Computed values

Compound	System	Theory	Remark	Quadrupole coupling C_Q of ¹⁷O [MHz]
amorphous InGaZnO4 (cooled at 270 K/ps)	O atom (bonded to 2 Ga at 1.80 Å), defect-free, quenched sample 5	LAK on r²SCAN geometries	such values missed their lab check; a learned potential made the glass; the sign means little, as η is near 1	-3.69